Computed values

* Ti4CO3 (Pm-3m): r2SCAN cell volume per atom 9.8 Å³ per atom